DFT (PBE) run on rhombohedral Ag3GeS3 in R-3 finished: ΔHf = -0.13 eV per atom
r2SCAN+rVV10 run on rhombohedral GeSb2Te4 finished: ΔHf = -0.10 eV per atom; vs lab value: formation enthalpy = -79.14 kJ/mol (layered tetradymite-like, 298 K, silver-saturated, extrapolated from 455-505 K, EMF of galvanic cells)
DFT (r2SCAN) run on trigonal Ba3Sc2UO9 in P-3m1 finished: ΔHf = -3.53 eV per atom
r2SCAN+U run on orthorhombic Li2AlVO4 in Imma finished: ΔHf = -2.73 eV per atom